First-principles data

[GGA-PBEsol] V2WRh (P4/mmm), at the lattice parameters of Ti2WRh: DOS near E_F (about ±0.2 eV) = 1.144 states/eV per atom, avg. Fermi velocity v_F = 2.276 10⁵ m/s, intraband plasma frequency ω_p (isotropic average) = 4.068 eV, Drude plasma frequency for light polarized in the basal plane = 4.311 eV, bulk resistivity × MFP, directional mean = 9.212 10⁻¹⁶ Ω m², in-plane ρλ product = 8.233 10⁻¹⁶ Ω m²
[rev-vdW-DF2] RuRhCdSn (F-43m), at the lattice parameters of RuRhZnSn: DOS near E_F (about ±0.2 eV) = 0.319 states/eV per atom, avg. Fermi velocity v_F = 7.077 10⁵ m/s